Simulation summary

| formula | space group | functional | superconducting transition temperature from isotropic Eliashberg theory including spin-orbit coupling [K] |
|---|---|---|---|
| KHg$_2$Tl$_2$ intermetallic | No. 139 | isotropic Eliashberg theory in PBEsol, with spin-orbit coupling | 3.3 |
| L12 Pt$_3$Pb | No. 221 | isotropic Eliashberg theory in PBEsol, with spin-orbit coupling | 0.0 |
| alpha-LiBi | - | isotropic Eliashberg theory in PBEsol, with spin-orbit coupling | 1.4 |